Within PBE, Co2O(PO4) (space group I41/amd) is found to have a bulk modulus B of 147 GPa.